Simulation summary

OH-terminated α-cristobalite SiO₂(101) with 4.9 single Si-OH groups per nm², band of the antisymmetric deformation of CH3 bonded to O (4 modes per cell) at the reacting site after the step O-Hf(OMe)3* → O-HfH(OMe)2* + H2C=O (earlier: Hf(OMe)4 monomer binds at O-H and loses OMe as MeOH), 1.6 nm² cell; PBEsol (remark: not checked against measurements; another conformer than in r2SCAN+rVV10; the product may have lower forms; rough, from few k-points); IR intensity per cell summed over both in-plane directions 18 km/mol
MgO in Fm-3m, Li on Mg's site next to Na on Mg's site, charge 0, spin 1, about C2v symmetry, nucleus: Na with 6 O at 2.20 to 2.27 Å, part of the defect, 2.27 Å from the atom with the most spin; r2SCAN on HSE06 geometries (remark: HSE06, which gave the structure, may spread the hole too far; the isotropic part lacks core polarization); isotropic hyperfine constant A_iso of ²³Na -4.10 MHz; anisotropic HFCC b for Na-23 (A_parallel = a + 2b) -0.61 MHz
pristine (0001) facet of β-phase Si₃N₄, C atom (in C2H5; bonded to 3 H and C; one of 3 alike) of reacted AlEt3 (split into Al (on N) and 3 × C2H5 (on Si)), coverage 0.67 per nm²; r2SCAN+rVV10 (remark: the surface is metastable, as it has a lower form; other products may be lower); bonded C–H distance 1.09 angstrom; bonded C–C distance 1.53 angstrom; z coordinate relative to the highest non-hydrogen atom of the slab without adsorbate 2.0 angstrom
dimerized Si(100) slab (2×1 reconstruction, one terminal H per dimer atom), band of the antisymmetric C-H stretch of CH3 bonded to C (2 modes per cell) at the reacting site after the step Si-H* + Si(nPr)Cl3 → Si-Si(nPr)Cl2* + HCl, 1.2 nm² cell; r2SCAN+rVV10 (remark: not checked against measurements; the product may have lower forms); infrared band strength per cell for out-of-plane polarisation 15 km/mol
elementary step Ir(hfac)(CO)₂* → Ir(CF₃C(O)CC(CF₃)O)(CO)₂* + H* on B-precovered Ir(111) (23.0 B/nm²), 1.61 nm² cell, hfac: hexafluoroacetylacetonate; harmonic transition-state theory on rev-vdW-DF2 (remark: this method missed its lab check on clean surfaces' barriers; the surface itself rearranges; the layer rearranges into a higher form than its reference, and a lower one may exist; the layer has a lower arrangement that the search missed; the search may have missed a lower arrangement of the layer; may be too fast, as any rise to the separated fragments isn't counted); log10(k_1/s⁻¹), forward step, T = 200 °C -6.2; log10(k_1/s⁻¹), forward step, T = 300 °C -2.7; log10(k_1/s⁻¹), forward step, T = 400 °C -0.2
polar orthorhombic (Pca21) ZrO₂ with Be on 3.12% of the cation sites and compensating vacancies on 1.56% of the O sites, (001) film at +2% biaxial strain, one quasi-random Zr31BeO63 cell, uniform polarization reversal with oxygen crossing the cation planes, through Pbcm; HSE06 on r2SCAN+rVV10 geometries (remark: not checked against measurements); ΔE_sw (switching barrier) 187.0 meV per formula unit
reaction Ni(CH2CHCH2)(Cp)* → Ni(cyclo[CCHCHCHCH])(CH2CHCH2)* + H* on Si-terminated NiSi2(111) precovered with 5.2 H per nm², 1.15 nm² cell; harmonic transition-state theory on rev-vdW-DF2 (remark: this method missed its lab check on clean surfaces' barriers; DFT didn't follow the whole path; may be too fast, as any rise to the separated fragments isn't counted); log10(k_1/s⁻¹), forward step, T = 200 °C 5.9; log10(k_1/s⁻¹), forward step, T = 300 °C 7.3; log10(k_1/s⁻¹), forward step, T = 400 °C 8.3; common logarithm of the reaction probability per surface collision from the gas phase at 300 °C, layer blocking not included 0.0
the aqueous cleavage of the Ge-Si bond of GeH2(OH)-SiH3 (a cluster model of SiGe) by NH2O⁻, 3 further explicit waters, etchant at 1 mol/L, associative path; LC-ωPBE-D3(BJ)/SMD//B3LYP-D4 (remark: this method missed its lab check); Gibbs energy ΔG of the post-reactive complex relative to the reactants at infinite separation (25 °C) -3.2 kJ/mol
bilayer of BiTeI (I-Bi-Te from the bottom) on BiTeI (Te-Bi-I from the bottom) with its upper layer shifted 5/12 of the cell's long diagonal from AbC CbA stacking, sites lettered from the bottom, anions in capitals, AbC AcB is at 1/3; r2SCAN+rVV10 (remark: not checked against measurements); stacking energy with respect to AbC AcB 9.54 meV per unit cell; interlayer spacing d (between the facing atomic planes) 3.439 angstrom; potential step (top vacuum minus bottom vacuum) 1.5 mV
gaseous OsBr4, name: osmium tetrabromide; G0W0@ωB97X-D3(BJ)//ωB97X-D3(BJ) (remark: not checked against measurements; a ground state's spin is unsure); E_B of occupied level 1 (numbered from the HOMO, degenerate levels grouped) 8.6 eV; E_B of occupied level 2 (numbered from the HOMO, degenerate levels grouped) 10.8 eV; E_B of occupied level 3 (numbered from the HOMO, degenerate levels grouped) 11.9 eV; E_B of occupied level 4 (numbered from the HOMO, degenerate levels grouped) 13.0 eV; E_B of occupied level 5 (numbered from the HOMO, degenerate levels grouped) 13.3 eV; E_B of occupied level 6 (numbered from the HOMO, degenerate levels grouped) 13.9 eV
β-Ga2O3 in C2/m, C on O's site next to a vacancy of O, on the O site with 3 Ga neighbours at a mean 1.91 Å and the O site with 4 Ga neighbours at a mean 2.01 Å, net spin 1 μB at charge +1 and 0 μB at charge 0, in a metastable form at charge 0; HSE06 (remark: one charge is never the lowest (negative U); the host also self-traps holes; such values missed their lab check); FWHM at 0 K of the luminescence from hole capture by a centre of charge 0 0.58 eV
gas-phase protolysis MoCp2Cl2 + N2H4 → Mo(NH2NH)Cp2Cl + HCl; ωB97M-V//ωB97X-D3(BJ); Eckart transmission coefficient for the highest-energy transition state at 100 °C 1; Eckart transmission coefficient for the highest-energy transition state at 200 °C 1; Eckart transmission coefficient for the highest-energy transition state at 300 °C 1; Eckart transmission coefficient for the highest-energy transition state at 400 °C 1
AlN (aluminium nitride), defect pair of a magnesium dopant on an aluminum site and an aluminum monovacancy, charge 0, spin 1, about Cs symmetry, nucleus: N with 3 Al at 1.88 to 1.90 Å, 3.56 Å from the atom with the most spin, mean of 2 alike; HSE06 (remark: the ground state is unsure; may be spin-contaminated); isotropic part of the nitrogen-14 hyperfine tensor 12.9 MHz; ¹⁴N anisotropic hyperfine constant b (A∥ = a + 2b) 18.9 MHz; ¹⁴N nuclear quadrupole coupling constant 5.82 MHz; EFG asymmetry parameter η 0.02; N↑ − N↓ in the atom's Voronoi cell 0.848 electrons; atomic s spin population ρ_s (PAW sphere) 0.020 electrons
reactant complex of the gas-phase protolysis Rh(C2H4)2(acac) + PH3 → Rh(C2H4)2(PH2) + Hacac, singlet; Hacac: acetylacetone (enol), acac: acetylacetonate; ωB97X-D3(BJ); entropy change from the isolated reactants at 298 K and 1 bar -149.4 J/(mol K); net Hirshfeld charge on the first reactant moiety -0.21 e
Ni(iPr-amd)2 adsorbed on Al-terminated NiAl(100), iPr-amd: N,N'-diisopropylacetamidinate; detailed balance with unit sticking on r2SCAN+rVV10//rev-vdW-DF2 (remark: the same calculation in rev-vdW-DF2 missed its lab check on binding energies; an adsorbed state has a lower form, perhaps behind a barrier; some starts fell apart, so it may be short-lived); log10 k_des(200 °C) in s⁻¹ 8.2; log10 k_des(300 °C) in s⁻¹ 10.1; log10 k_des(400 °C) in s⁻¹ 11.4
amorphous In-Ga-Zn oxide (In:Ga:Zn = 3:2:1), O atom (neighbours Ga at 1.83 Å (which has 4 O), Zn at 1.94 Å (4 O), In at 2.35 Å (6 O), In at 2.50 Å (6 O); 2.53 Å from the defect) at an O vacancy (charge +2; the missing O was bonded to 2 In and 1 Ga; nearest metals Ga at 2.3 Å, In at 2.5 Å, In at 2.6 Å, Zn at 2.9 Å and In at 3.1 Å); r2SCAN with half a core hole (remark: such values missed their lab check; a learned potential made the glass); defect-induced shift of the same atom's O K-edge onset 0.04 eV; O K-edge absorption centroid shift relative to the same atom without the defect -0.25 eV
Pt in Fm-3m, P trapped at a vacancy, P next to 8 Pt, including the vacancy's formation, P taken from P2 gas; PBEsol on rescaled r2SCAN geometries (remark: not checked against measurements; run without spin, though r2SCAN would give the crystal moments); E_sol (no ZPE) -1.18 eV; heat of solution with the ZPE correction calculated in r2SCAN -1.17 eV
Co(0001) surface carrying 19.0 adsorbed chlorine atoms per nm², with no termination before adsorption, 0.63 nm² cell; r2SCAN+rVV10 (remark: a lower structure may exist; a rebuilt layer, which a real surface needn't reach; this method missed its lab check on level shifts); E_vac − E_F 6.20 eV; Φ(modified) − Φ(unmodified) 1.12 eV
CH₃CH₂I* → C₂H₅* + I* on Mo(110) precovered with 2.9 (CH₃)₃CN/nm², 1.75 nm² cell; rev-vdW-DF2 (remark: this method missed its lab check on clean surfaces' barriers; the clean surface's cell may differ in width); change in transition-state energy from the clean surface, with both energies relative to the gas 0.48 eV
monoclinic hafnium(IV) oxide, defect pair of a niobium dopant on a hafnium site and a tin dopant on a hafnium site, charge -2, spin 1/2, about C1 symmetry, nucleus: Hf with 7 O at 2.05 to 2.23 Å, 3.39 Å from the atom with the most spin; HSE06 (remark: hardly checked against measurements for such a metal; the isotropic part lacks core polarization); isotropic component of the ¹⁷⁷Hf hyperfine tensor 15.5 MHz; axial part (A∥ − A_iso)/2 of the ¹⁷⁷Hf hyperfine tensor 0.33 MHz
bare monoclinic ZrO2(-111), Si atom (bonded to 2 H and 2 N, and to O of the surface) of intact adsorbed SiH2(NEt2)2, coverage 0.75 per nm²; r2SCAN ΔSCF on r2SCAN+rVV10 geometries (remark: not checked against measurements); ΔBE Si 2p3/2 vs. isolated SiH2(NEt2)2 molecule (Si bonded to 2 H and 2 N) -0.09 eV; initial-state part of the Si 2p3/2 shift (relative to Si bonded to 2 H and 2 N in gaseous SiH2(NEt2)2) 1.39 eV; final-state (screening) part of the Si 2p3/2 shift (relative to Si bonded to 2 H and 2 N in gaseous SiH2(NEt2)2) -1.48 eV
amorphous oxide of Ga and Zn in the atomic ratio 1:2, Zn atom (bonded to 4 O; to 3 O without the defect; 3.16 Å from the defect) at interstitial H (charge +1; as a hydroxyl; nearest metals Zn at 2.4 Å, Zn at 2.5 Å, Zn at 2.6 Å, Zn at 3.2 Å and Zn at 3.2 Å); r2SCAN (remark: such values missed their lab check; a learned potential made the glass); C_Q (e²qQ/h) of ⁶⁷Zn 31.0 MHz; EFG asymmetry parameter η 0.39
HfO₂-covered, indium-terminated InAs(001), In dangling bond (backed by two As and one O) with Si in place of the In (charge +1; spin moment 1 μB; 0.1 Å into the InAs from the interface; nearest its centre are Si at 0.0 Å, O at 1.7 Å and O at 1.7 Å) in a stack; PBEsol on HSE06 geometries (remark: atoms' shifts narrowly missed their lab check; one small model of the interface); initial-state shift in the 3d binding energy of one indium atom caused by the defect centered 4.1 Å away 0.53 eV; initial-state ΔBE(O 1s) due to the defect (avg. of 3 atoms, 4.2 Å from defect center) 0.15 eV
gaseous ScEt2(OH), name: diethyl(hydroxo)scandium; binary-encounter-Bethe (BEB) theory on Hartree-Fock orbitals with an ωB97M-V threshold (remark: not checked against measurements); Maxwell-averaged electron ionisation rate coefficient ⟨σv⟩ at T_e = 2 eV 6.8e-16 m³/s; Maxwell-averaged electron ionisation rate coefficient ⟨σv⟩ at T_e = 3 eV 4.4e-15 m³/s; Maxwell-averaged electron ionisation rate coefficient ⟨σv⟩ at T_e = 5 eV 2.5e-14 m³/s; Maxwell-averaged electron ionisation rate coefficient ⟨σv⟩ at T_e = 10 eV 1.2e-13 m³/s
amorphous oxide of In and Zn in the atomic ratio 2:1, Zn atom (bonded to 5 O; to 4 O without the defect; 3.82 Å from the defect) at interstitial H (charge +1; as a hydroxyl; nearest metals In at 2.6 Å, In at 2.6 Å, In at 2.7 Å, Zn at 2.8 Å and Zn at 2.9 Å); r2SCAN (remark: not checked against measurements; a learned potential made the glass; without the cell's charged background, about 0.2 eV higher per unit of positive charge; with the core hole its sign may differ); Zn 1s XPS binding energy shift (initial-state approximation) referenced to the mean of all Zn sites in the defect-free film 0.55 eV; initial-state Zn 1s core-level binding energy shift relative to the same atom in the defect-free structure -0.08 eV
MoCl₅* + H* → MoCl₄* + HCl* on Si-terminated Mo₃Si(110) with a H precoverage of 14.8 per nm², 1.35 nm² cell; harmonic transition-state theory on rev-vdW-DF2 (remark: this method missed its lab check on clean surfaces' barriers; the layer rearranges into a higher form than its reference, and a lower one may exist; only an estimate, as no saddle converged; may be too fast, as any rise to the separated fragments isn't counted); common logarithm of the rate constant of the forward reaction in s⁻¹ per site, at 200 °C and unit coverages -0.4; common logarithm of the rate constant of the forward reaction in s⁻¹ per site, at 300 °C and unit coverages 2.2; common logarithm of the rate constant of the forward reaction in s⁻¹ per site, at 400 °C and unit coverages 4.0
reaction AlCpI2* → AlCpI* + I* on Al/Cu-terminated η2-CuAl(001) (axes b < c < a); optB88-vdW//rev-vdW-DF2 (remark: the same calculation in rev-vdW-DF2 missed its lab check; the barrier may be too low, as DFT didn't follow the whole path); transition-state energy relative to the gas-phase reactant -2.43 eV
InGaZnO4 in P2/m, Si on Ga's site next to interstitial F, with its cations ordered, net spin 1 μB at charge +1 and 0 μB at charge 0, in a metastable form at charge 0; HSE06 (remark: the same atoms are lower as another defect; one vibration describes it poorly; such barriers missed their lab check, and real ones can be far lower); classical electron-capture energy barrier from the crossing of the configuration-coordinate curves, initial charge +1 0.04 eV
zinc-blende GaAs in F-43m, Mn on Ga's site, charge -1, spin 5/2, about Td symmetry, nucleus: As with 4 Ga at 2.45 to 2.46 Å, 10.13 Å from the atom with the most spin, mean of 12 alike; HSE06; eQV_zz/h at the ⁷⁵As nucleus -3.28 MHz; EFG asymmetry parameter η 0.23; N↑ − N↓ in the atom's Voronoi cell 0.001 electrons
Ta-doped HfS₂ (P3̅m1), 2.08% Ta_Hf, 3.1×10²⁰ cm⁻³, bulk layered crystal, periodic array of neutral dopants, at the undoped r2SCAN+rVV10 lattice, no spin-orbit coupling; TASK on r2SCAN+rVV10 geometries (remark: not checked against measurements); computed average majority-spin in-gap impurity band energy relative to the VBM 1.47 eV; computed energy of the in-gap impurity band bottom in the majority-spin channel with respect to the valence band edge 1.38 eV; computed upper limit of the majority-spin band of impurity gap states above the valence-band maximum (VBM) 1.53 eV; fractional occupancy f of the majority-spin impurity band within the gap 100 %; Ta character of the majority-spin in-gap impurity band 52 %; fraction of the majority-spin in-gap impurity band localized on the nearest neighbors of Ta 14 %
surface-hydroxylated α-Al₂O₃(0001) with 15.3 OH_br per nm², etch step *Al + *OH + HF(g) + H2O(g) → *Al-F + H2O(g) + H2O(g) (HF turning OH into H2O, with H2O as the proton's relay), 1.37 nm² cell; rev-vdW-DF2//r2SCAN+rVV10 (remark: not checked against measurements; a surface atom is also pulled from its site); energy change of reaction, separated reactants to products after desorption 1.61 eV; energy of the adsorbed products relative to the separated reactants, before desorption -0.13 eV
P42/nmc tetragonal Hf₀.₇₅Zr₀.₂₅O₂, Ga on 12.5% of cation sites, compensating O vacancies on 3.12% of O sites, stress-free, one quasi-random Hf21Zr7Ga4O62 cell; r2SCAN+rVV10 (remark: the tetragonal cell is distorted, and is tetragonal only on average); mass density ρ 8.976 g/cm³; effective IR-active phonon frequency 265 cm-1